At the DFT-LDA level, a rutile TiO2 supercell (16 formula units) with 1 In substituting for Ti and 1 F for O (space group Cm, lowest-energy configuration sampled, fully relaxed at zero pressure, a ≤ b in the parent rutile frame) (remark: the same calculation in PBEsol on the r2SCAN+rVV10 structure missed its lab check) shows an optical permittivity along a of 6.97, an optical permittivity along b of 6.97 and an optical permittivity along c of 8.26.

According to HISS + one-dimensional multiphonon theory with HSE06 coupling, N on O's site next to interstitial H in bixbyite In2O3 (Ia-3) (net spin 1 μB at charge +1 and 0 μB at charge 0, in a metastable form at charge +1) (remark: one charge is never the lowest (negative U); the host also self-traps holes; such values missed their lab check badly, and real capture can be far faster) has a direct multiphonon capture cross-section at 300 K (hole capture at charge 0) of 2.5e-15 cm².

According to ωB97M-V/SMD//B3LYP-D4, the aqueous cleavage of the Si-H bond of Si(OSiH3)(SiH3)2-H (a cluster model of silicon's native oxide) by HF with H3O⁺ (3 further explicit waters, etchant at 1 mol/L, its parts already together, associative path) (remark: this method missed its lab check) has a Gibbs energy barrier at 25 °C (largest rise from the reactants or any minimum reached first) of 82.1 kJ/mol and a log10 of the Eyring rate per bond in s⁻¹ (25 °C, 1 mol/L of preassociated etchant) of -1.6.

According to HSE06 on r²SCAN+rVV10 geometries, polar orthorhombic ZrO2 with Ti substituting for 12.5% of the cations (on a (111) polar-phase template at -2% epitaxial strain, in its own energetically favored orientation, one Zr28Ti4O64 quasirandom configuration) (remark: not checked against measurements) has an energy relative to the polar Pca21 film of -0.6 meV per formula unit.

According to r²SCAN on r²SCAN+rVV10 geometries, a B atom (in B2H6; bonded to 4 H) of reacted B2H6 (rearranged) on bare MgO(100) (coverage 0.71 per nm²) (remark: other products may be lower) has a Bader charge of B (ground state) of 1.79 e, a Bader charge of B (with the core hole, counting its charge) of -0.01 e and an adsorbate's gain of Bader electrons with the core hole (which overstates the charge transfer) of 0.17.

At the r²SCAN+rVV10 level, a loss peak (mostly the O-H stretch of weakly hydrogen-bonded OH bonded to Si; the lower in wavenumber of 2 such) in the infrared difference spectrum (after less before, reacting groups only, field normal to the surface, 20 cm-1 line width) of the step O-HfCl3* + Me2NNH2 → O-HfCl2(NHNMe2)* + HCl (earlier: HfCl4 binds at O-H and loses Cl as HCl) on α-cristobalite SiO2(101) with a single-silanol density of 4.9 nm⁻² (cell covering 1.6 square nanometres) (remark: not checked against measurements; the product may have lower forms) shows an infrared intensity lost (per cell, as that of one line of the same height) of 28 km/mol.

According to r2SCAN meta-GGA, F on O's site next to Zr on Al's site in α-Al2O3 (R-3c) (in its lowest form at each charge) (remark: the spin is unsure; not checked against measurements) has a relaxation volume (charge 0) of 16.9 Å³, a slope of the formation energy with tensile biaxial strain in the (001) plane (charge 0) of -304 meV/%, a slope of the formation energy with tensile strain under uniaxial stress along [100] (charge 0, minimum over orientations) of -195 meV/% and a slope of the formation energy with tensile strain under uniaxial stress along [100] (charge 0, maximum over orientations) of -63 meV/%.

At the DD-PBE0 on HSE06 geometries level, a Co dopant on a Si site in zinc-blende Si0.5Ge0.5 (an ordered alloy, charge -2, spin 3/2, about Td symmetry, nucleus: Ge with 1 Co at 2.36 Å and 3 Si at 2.39 Å, 2.36 Å from the atom with the most spin, mean of 4 alike) shows a net spin on the atom (in its Voronoi cell) of 0.070 electrons.

According to optB88-vdW on rev-vdW-DF2 geometries, an ordered monolayer of the carboxylic acid C7H5F9O2 (R-COOH → RCOO* + H*, R = 1H,1H,2H,2H-perfluorohexyl, H* on a surface anion) on bare monoclinic ZrO2(-111) (2.25 molecules per nm², 1 per cell) (remark: this kind of calculation missed its lab check; such changes were mostly too negative) has a change in work function on coating (the step in the vacuum level, with no band bending) of -0.68 eV.

At the harmonic transition-state theory on optB88-vdW//rev-vdW-DF2 level, the decomposition of (CH3)2NNH2* to CH3N(CH2)NH2* + H* over Rh(111) in the presence of coadsorbed cyclopentadienyl (Cp) at 1.9 nm⁻² (1.57 nm² of surface per periodic cell) (remark: the same calculation in rev-vdW-DF2 missed its lab check on clean surfaces' barriers; may be too fast, as any rise to the separated fragments isn't counted) shows a log10 of the forward rate constant in s⁻¹ (200 °C) of 5.1, a log10 of the forward rate constant in s⁻¹ (300 °C) of 6.4 and a log10 of the forward rate constant in s⁻¹ (400 °C) of 7.4.

According to RPBE on r²SCAN geometries, vacancy-assisted Cu migration in Al3Ni2 (P-3m1) (substitutional on the Ni site, paired with a Ni vacancy, chemical potentials limited by the elemental phases or spontaneous vacancy formation, competing compounds neglected) (remark: the same calculation in r2SCAN missed its lab check; diffusion in real samples may be far faster) has an activation energy of diffusion with equilibrium vacancies (Ni-rich) of 4.43 eV and an activation energy of diffusion with equilibrium vacancies (Al-rich) of 2.94 eV.

At the r2SCAN meta-GGA level, the B-O pair (interstitial B and interstitial O) in Ru (P6_3/mmc) (supercell size: 96 sites) (remark: not checked against measurements; may not be converged with the cell's size) shows a binding energy (of the most stable configuration found, positive if they attract) of 0.048 eV.

At the rev-vdW-DF2 level, MoO2F2* dissociation to MoOF2* + O* on Al/Mo(110) with 14.3 Al atoms/nm² (1.12 nm² of surface per periodic cell) (remark: this method missed its lab check on clean surfaces' barriers; the clean surface was searched harder than the layer) shows an energy of the transition state less that on the clean surface, both relative to the gas of 0.98 eV.

At the r2SCAN meta-GGA level, K on Cu's site in amorphous Cu50Ta50 (mean over sites) (remark: not checked against measurements; a learned potential made the glass; only 2 sites gave a value) shows a substitution energy (against bulk K and bulk Cu) of 5.16 eV.

At the DFT-LDA level, holmium-doped HfO2 in the polar Pca2_1 phase, Ho on 6.25% of cation sites with compensating V_O on 1.56% of O sites (stress-free, Hf30Ho2O63 SQS supercell, one configuration) (remark: not checked against measurements) shows a lattice constant a of 5.194 Å, a lattice constant b of 4.992 Å and a lattice constant c of 5.025 Å.

According to harmonic transition-state theory on optB88-vdW//rev-vdW-DF2, the splitting of surface-bound SiBr2Cl into surface-bound SiBr2 and one chlorine adatom on the molybdenum/silicon-terminated (110) face of tetragonal MoSi2 (remark: the same calculation in rev-vdW-DF2 missed its lab check on barriers; the saddle has no imaginary mode on a rigid slab) has a log10 of the forward rate constant in s⁻¹ (200 °C) of 9.6, a log10 of the forward rate constant in s⁻¹ (300 °C) of 10.1, a log10 of the forward rate constant in s⁻¹ (400 °C) of 10.5 and a log10 of the backward rate constant in s⁻¹ (300 °C, per site at unit coverages) of 7.1.